At the r2SCAN-D4//ωB97X-D3(BJ) level, the gas-phase protolysis Pt(MeCp)(CH3)F2 + HF → Pt(MeCp)F3 + CH4 (remark: the same calculation in ωB97M-V missed its lab check on transition metals' reaction enthalpies) shows a ΔHr(T = 298 K) of 36.2 kJ mol⁻¹.

At the DFT (r2SCAN) level, the La_Zr–Ta_Hf pair in ordered Hf0.5Zr0.5O2 (#7) (alloy with ordered site occupancies, energetically preferred defect structure taken separately for each charge) (remark: not checked against measurements) shows an acceptor level (0/−) above Ev of 4.06 eV, a pressure coefficient of the energy separation from the VBM up to the (0/-1) level of 12 meV/GPa and a d[EC − ε(0/-1)]/dP of 1 meV/GPa.

According to HSE06 on r2SCAN geometries, an H on metal at interstitial H (charge -1) in amorphous Ga-Zn-O with Ga:Zn = 1:1 (remark: such values missed their lab check, which had only other elements; a learned potential made the glass; some sites aren't minima in HSE06; some sites include a lasting rearrangement of the glass; most sites probably have a lower form) has a magnitude of the ²H quadrupole coupling constant C_Q (e²qQ/h), mean of 19 sites bonded to 2 Zn of 0.061 MHz.

At the rev-vdW-DF2 level, the reaction SiHCl3* → SiHCl2* + Cl* on Co/Si-terminated CoSi(100) precovered with 2.6 acac per nm² (1.56 nm² cell, acac: acetylacetonate) (remark: a lower path may have been missed; DFT didn't follow the whole path) shows a Si–Cl distance in the transition state, breaking bond of 2.35 angstrom, a magnitude of the TS imaginary frequency with the slab atoms held fixed of 82 cm⁻¹, a net Bader charge of the adsorbate at the transition state of -0.66 e and a zero-point energy correction to the forward activation energy of -0.02 eV.

According to TASK, an N vacancy near the heterointerface of Al0.5Ga0.5N grown pseudomorphically on GaN(0001) (in GaN, 0.9 Å from interface 2 (GaN (000-1), N face, against Al0.5Ga0.5N), 1 Al + 3 Ga neighbours) (remark: one site in one model; the same calculation in HSE06 missed its lab check) has a spacing of the (q/q−1) and (q+1/q) charge transition levels, U_eff = ε(q/q−1) − ε(q+1/q), at q = +2 of -0.28 eV, a spacing of the (q/q−1) and (q+1/q) charge transition levels, U_eff = ε(q/q−1) − ε(q+1/q), at q = +1 of 2.89 eV and a spacing of the (q/q−1) and (q+1/q) charge transition levels, U_eff = ε(q/q−1) − ε(q+1/q), at q = 0 of 0.17 eV.

According to PBEsol on r2SCAN geometries, an Al_Si center in orthorhombic titanium disilicide (#63) (lowest-energy inequivalent site, rich limits bounded by the elemental phases or spontaneous vacancy formation, competing compounds not considered) (remark: not checked against measurements) has a solution energy of Al under Ti-rich conditions, relative to bulk Al of -0.90 eV and a solution energy of Al under Si-rich conditions, relative to bulk Al of 0.11 eV.

At the PBEsol ΔSCF on r2SCAN+rVV10 geometries level, a C atom (in C9H24HfN3; bonded to 3 H and N; one of 3 alike) of the adsorbed product of the step N-H* + Hf(NEtMe)4 → N-Hf(NEtMe)3* + HNEtMe on AlN(10-10) with one NH2 on each surface Al atom and one H on each surface N atom (at a coverage of 1.08/nm²) (remark: not checked against measurements; the product may have lower forms) shows a carbon 1s core-electron binding-energy shift relative to C bonded to 3 H and N in gaseous Hf(NEtMe)4, averaged over 4 such atoms of -1.57 eV.

At the DFT-PBEsol level, the bcc Mo Σ13 (510)[001] symmetric tilt grain boundary containing Ge (area per solute atom of 0.76 nm²) (remark: the same calculation in r2SCAN missed its lab check) shows a lowest segregation energy, referenced to a substitutional site in bulk Mo (negative values favour segregation) of -0.89 eV.

According to optB88-vdW//rev-vdW-DF2, AlH(CH3) adsorbed on Al-terminated RuAl(100) precovered with 1.9 chd per nm² (1.61 nm² cell, chd: 1,3-cyclohexadiene) (remark: the same calculation in rev-vdW-DF2 missed its lab check on clean surfaces; the clean surface's cell may differ in width) has a change in adsorption energy relative to the clean surface (positive = weaker binding) of -0.13 eV.

At the RPBE on r2SCAN geometries level, interstitial Cd in Nb4N3 (I4/mmm) (remark: not checked against measurements) shows a solution energy of Cd relative to bulk Cd of 7.01 eV.

At the DD-RSH-CAM level, a Ni_Si center in orthorhombic silicon carbodiimide nitride (#41) (remark: this charge state isn't settled) shows a Ni–N nearest-neighbour bond length for charge -1 of 1.83 angstrom, an off-center displacement of Ni (charge state -1) of 0.11 angstrom, a Ni–N nearest-neighbour bond length for charge -2 of 1.96 angstrom and an off-center displacement of Ni (charge state -2) of 0.26 angstrom.

According to RPBE//r2SCAN+rVV10, the reaction OH* + HCOOH → O2CH* + H2O (surface group's replacement) on hydroxylated β-Ga2O3(010), with 5.8 terminal OH and 5.8 bridging OH per nm² (1.37 nm² cell) (remark: not checked against measurements; no saddle was found; the barrier from the intact adsorbed state is unknown) has an overall reaction barrier, maximum energy rise from any state to a subsequent state, including product desorption of 0.15 eV.

At the hybrid DFT (HSE06) level, an Ar_i center in cubic gallium(III) phosphide (in the lowest-energy configuration along its migration path) (remark: not checked against measurements) shows a defect relaxation volume for q = 0 of 26.8 Å³.

According to LAK on r2SCAN geometries, an O atom (bonded to 4 In at 2.06 to 2.35 Å) (the lower in coupling of 2 such) in a-In–Ga–Zn–O with cation ratio In:Ga:Zn = 4:1:1 (quenched, defect-free, sample ID 5) (remark: such values missed their lab check; a learned potential made the glass) has a C_Q(¹⁷O) of -2.88 MHz.

According to LAK with a full core hole on r2SCAN geometries, an O atom (neighbours Ga at 1.89 Å (which has 5 O), Zn at 1.97 Å (4 O), In at 2.04 Å (5 O)) in low-density a-InGaZnO4 model with ρ = 4.75 g·cm⁻³ (quenched, defect-free, sample ID 7, 1 eV broadening applied, energy calibrant: measured ZnO peak) (remark: such values missed their lab check; a learned potential made the glass) has an E_peak (O K-edge XAS, peak 5 of 5) of 544.6 eV.

At the LDA + Kubo-Greenwood on PBEsol geometries level, randomly placed S atoms on Rh sites in Rh (Fm-3m) (12.0 per 100 lattice sites, atoms at rest, averaged over directions) (remark: many defects may have changed form on relaxing; not fully relaxed) shows a residual electrical resistivity of 48.8 micro-ohm cm and a residual resistivity per unit defect concentration of 4.1 μΩ cm per % of sites.

According to RPBE ΔSCF on r2SCAN+rVV10 geometries, a C atom (in C2H6N; bonded to 3 H and N; one of 2 alike) of the adsorbed product of the step Ti(NMe2)4 → Ti(NMe2)3* + NMe2* on bare Ta(110) (coverage 0.81 per nm²) (remark: not checked against measurements; the product may have lower forms) has a core-level C 1s binding-energy shift (relative to C bonded to 3 H and N in gaseous Ti(NMe2)4, a mean over 8 such atoms, after adding the adsorbate-free surface's work function) of -0.66 eV.

According to r2SCAN+rVV10 on rescaled r2SCAN geometries, He trapped at a vacancy of W in WN (Pm-3m) (He next to 4 N) (remark: not checked against measurements) has a vacancy trapping energy of interstitial helium neglecting zero-point energy (positive when trapping is favorable) of 0.23 eV and a He–vacancy binding energy (relative to interstitial He, positive for attraction, with r2SCAN ZPE correction) of 0.26 eV.

According to harmonic transition-state theory on RPBE//rev-vdW-DF2, the reaction HCl* → Cl* + H* on Si-terminated IrSi(011) (axes b < a < c) precovered with 10.2 P per nm² (1.57 nm² cell) (remark: the surface itself rearranges; the layer rearranges into a higher form than its reference, and a lower one may exist; an adsorbed state may be short-lived) has a log₁₀(k_−1/s⁻¹), reverse step, per site with θ = 1 for each reacting adsorbate, T = 300 °C of 7.5.

According to DFT-PBEsol, anatase TiO2 with 1 Er for Ti and 1 Ta for Ti in 16 formula units (lowest arrangement found, stress-free, space group P1, the ideal anatase cell's axes a ≤ b) (remark: the same calculation in PBEsol on the r2SCAN+rVV10 structure missed its lab check) has an ε∞ along a of 6.44, a high-frequency dielectric constant along b of 6.45 and a high-frequency relative permittivity parallel to the c axis of 5.91.

At the harmonic transition-state theory on RPBE//rev-vdW-DF2 level, the reaction Ir(MeCp)(chd)* → Ir(cyclo[C(CH2)CHCHCHCH])(chd)* + H* on Ir(211) precovered with 7.7 O per nm² (1.82 nm² cell, chd: 1,3-cyclohexadiene) (remark: an adsorbate's ring lies on the surface, and has nearly left its metal; an adsorbed state may be short-lived; may be too fast, as any rise to the separated fragments isn't counted; the reactant is unbound in this method, so this means little) shows a log10 k_fwd (s⁻¹) at 200 °C of -3.5, a log10 k_fwd (s⁻¹) at 300 °C of -0.7 and a log10 k_fwd (s⁻¹) at 400 °C of 1.3.

According to DFT (r2SCAN), a Zn atom (bonded to 6 O; to 5 O without the defect; 3.92 Å from the defect) at interstitial H (charge -1; as H on metal; nearest metals Zn at 1.7 Å, In at 2.0 Å, Zn at 2.7 Å, In at 2.8 Å and Zn at 2.9 Å) in amorphous In-Zn-O with In:Zn = 1:2 (remark: not checked against measurements; a learned potential made the glass; usually not the lowest form at this charge; includes a lasting rearrangement of the glass; without the cell's charged background, about 0.2 eV higher per unit of positive charge; with the core hole its sign may differ) has a Zn 1s BE shift (initial state only) vs. mean Zn BE of the defect-free film of -0.30 eV and a Zn 1s binding energy shift in the initial-state approximation, relative to the same atom without the defect of -0.40 eV.

At the hybrid DFT (HSE06) level, the Al_Si–Al_Si pair in sinoite (disilicon dinitride oxide) (charge 0, spin 1, about C1 symmetry, nucleus: N with 1 Si at 1.73 Å and 2 Al at 1.86 to 1.87 Å, with the most spin) shows a smallest-magnitude principal value of the ¹⁴N hyperfine tensor of -6.87 MHz, a ¹⁴N HFC principal value Aii (second largest in magnitude) of -7.52 MHz, a largest-magnitude principal value of the ¹⁴N hyperfine tensor of 49.7 MHz and a core polarisation term of the ¹⁴N isotropic HFCC of -18.9 MHz.

At the HSE06 ΔSCF on r2SCAN+rVV10 geometries level, a C atom (bonded to O and Mo, and to N of the surface) of intact adsorbed Mo(CO)6 on clean (10-10) surface of GaN (at a coverage of 1.01/nm²) (remark: not checked against measurements; less sure, as electrons probably drifted into a level that the hole pulls down) shows a core-electron binding-energy shift of C 1s relative to C bonded to O and Mo in molybdenum hexacarbonyl vapour of -1.75 eV.

At the DFT (r2SCAN) level, P on Si's site next to a vacancy of Hf in HfSiO4 (I41/amd) (charge -3, atom: O with 1 Si at 1.58 Å and 1 Hf at 2.05 Å, 2.2 Å from the defect) shows a ground-state q_Bader(O) of -1.44 e and a change in O Bader charge relative to the perfect crystal of 0.04 e.

At the rev-vdW-DF2 level, a bilayer of WSiGeN4 (N-Ge-N-W-N-Si-N from the bottom) on MoSi2N4 midway between AbBcBbA BaAcAaB and AbBcBbA CbBaBbC stacking (stacking listed bottom to top, anions in uppercase, layers strained to a common in-plane lattice constant) (remark: not checked against measurements) shows a relative stacking energy, referenced to AbBcBbA BaAcAaB of 29.71 meV per unit cell, an interlayer distance between facing atomic planes of 3.042 angstrom and a potential step (top vacuum minus bottom vacuum) of 557.6 mV.

At the hybrid DFT (HSE06) level, Al substituting for Si close to the interface of SiO2 with the polar 4H-SiC surfaces (1.3 Å into the amorphous SiO2 from interface 2, the C face, (000-1), of 4H-SiC against SiO2, at a site bonded to 1 C + 3 O) (remark: one site in one model; shallow levels aren't counted) shows an equilibrium defect charge at EF − EV = 0, referenced to the 4H-SiC valence band of 1 e and a thermodynamically stable charge state with the Fermi level at the 4H-SiC CBM of -1 e.

At the level of a mean-field microkinetic model on optB88-vdW//rev-vdW-DF2 (worse than guessing on published processes), thermal CoSi2 ALD with the precursor [Co(acac)3] pulsed before the co-reactant SiH4 on the mixed Co–Si termination of CoSi2(110) (doses: 10 Pa for 2 s then 100 Pa for 10 s, with 5 s purges, acac: acetylacetonate) (remark: this model missed its lab check; the model has no sink for the precursor's carbon, so any that stays limits growth; no growth of CoSi2, with solid SiC favoured; that may be false, as this functional puts deposition too far uphill) shows a net Co atom uptake per ALD cycle at 200 °C of 0.00 atoms/nm², a net Si atom uptake per ALD cycle at 200 °C of 0.00 atoms/nm², a net Co atom uptake per ALD cycle at 300 °C of 0.00 atoms/nm², a net Si atom uptake per ALD cycle at 300 °C of 0.00 atoms/nm², a net Co atom uptake per ALD cycle at 400 °C of 0.00 atoms/nm² and a net Si atom uptake per ALD cycle at 400 °C of 0.00 atoms/nm².

According to r2SCAN on HSE06 geometries, the Mg_Hf–Nb_Hf pair in monoclinic hafnia (charge -2, spin 1/2, about C1 symmetry, nucleus: O with 1 Nb at 2.04 Å and 2 Hf at 2.04 to 2.14 Å, 2.04 Å from the atom with the most spin) (remark: in a test radical the isotropic part was over 25% off the all-electron value) has a Fermi contact hyperfine coupling a_iso of ¹⁷O of -0.39 MHz and a ¹⁷O anisotropic hfi parameter (A∥ − a)/2 of -3.38 MHz.

At the optB86b-vdW on r2SCAN geometries level, a K_Nb center in hexagonal niobium mononitride (#187) (remark: not checked against measurements; a structure wasn't relaxed in its final electronic state) shows a solution energy of K relative to bulk K and bulk Nb of 6.42 eV.

According to LAK on r2SCAN geometries, a Ga atom (bonded to 5 O at 1.92 to 2.04 Å) in a-In–Ga–Zn–O with cation ratio In:Ga:Zn = 1:2:1 (quenched, defect-free, sample ID 8) (remark: such values missed their lab check; a learned potential made the glass) has a NQCC C_Q for Ga-71 of 20.4 MHz.

According to r2SCAN+rVV10, a top Al atom (originally bonded to 6 F) carrying 2 CH3 (the surface has 2 F fewer) on six-coordinate site of α-AlF3(01-12) (1.92 nm² surface cell) has a QTAIM charge of the Al atom of 2.53 e, an overall QTAIM (Bader) charge of the ligands of -1.47 e, an outward relaxation of the Al atom of 0.98 angstrom, a shortest Al–surface bond length of 1.79 angstrom and a residual coordination number of the Al atom to the surface of 3.